Simulation summary

Crystal; Symmetry; System; Functional; Remark; Result
CaMg2Cd2; I4/mmm; using the CaMg2Zn2 cell parameters; DFT (r2SCAN); -; "mean nearest-neighbour distance 2.805 Å; Cd-site bond distance averaged over the first neighbor shell 2.612 Å"
WPd2Ag; P4/mmm; +1.5% biaxial strain in the (001) plane, other dimensions held; DFT (r2SCAN); -; "mean nearest-neighbour distance 2.764 Å; minimum distance from Ag to its nearest neighbors 2.839 Å; longest center-to-vertex distance in the Ag coordination polyhedron 2.912 Å"
Mo6Mn4CoPd; I4/mmm; using the V6Mn4CoPd cell parameters; DFT (r2SCAN); doubtful; "mean nearest-neighbour distance 2.577 Å; Mo-site bond distance averaged over the first neighbor shell 2.711 Å"
spinel ZnGa2O4; -; ε = +3% along [110], all other strain components zero; hybrid DFT (HSE06); -; "mean nearest-neighbour distance 1.992 Å; minimum distance from Ga to its nearest neighbors 1.991 Å; longest center-to-vertex distance in the Ga coordination polyhedron 2.018 Å"
Sr2HfSe4; I4/mmm; using the Ba2HfSe4 cell parameters; hybrid DFT (HSE06); -; "mean nearest-neighbour distance 2.773 Å; ⟨dNN⟩ (Sr site, 9-fold coordination) 3.519 Å"
YGaN2; P3m1; using the YAlN2 cell parameters; DFT-PBEsol; -; "mean nearest-neighbour distance 1.998 Å; ⟨dNN⟩ (Ga site, 4-fold coordination) 2.019 Å"
SnCdS2; Pm; using the SnGeS2 cell parameters; r2SCAN+rVV10; -; mean nearest-neighbour distance 2.541 Å
ordered MgSe0.2Te0.8; I-4m2; biaxially strained by -3% in the (001) plane, cell otherwise fixed; DFT (r2SCAN); -; "mean nearest-neighbour distance 2.684 Å; minimum distance from Te to its nearest neighbors 2.730 Å; longest center-to-vertex distance in the Te coordination polyhedron 2.736 Å"
NaLiMgSe2; P3m1; using the NaLiMgS2 cell parameters; DFT (r2SCAN); -; "mean nearest-neighbour distance 2.530 Å; Se-site bond distance averaged over the first neighbor shell 2.630 Å"
R-Nb2O5; -; sheared by +5.4% between the [010] and [001] axes; DFT (r2SCAN); doubtful: two programs disagree under PBEsol; "mean nearest-neighbour distance 1.852 Å; minimum distance from O to its nearest neighbors 1.774 Å"
GaB2As3; Imm2; using the GaB2P3 cell parameters; DFT-PBEsol; -; "mean nearest-neighbour distance 2.034 Å; As-site bond distance averaged over the first neighbor shell 1.999 Å"
SiSe2; Ibam; on the lattice of SiS2; HSE06+D3; -; "mean nearest-neighbour distance 2.256 Å; ⟨dNN⟩ (Se site, 2-fold coordination) 2.256 Å"